Calculated properties

HfGe2SiO8 in P3 / GGA-PBEsol / mean electron effective mass: 0.68 electron masses
Ga2Mn5C3 in R3m / GGA-PBE / volume: 10.7 Å³ per atom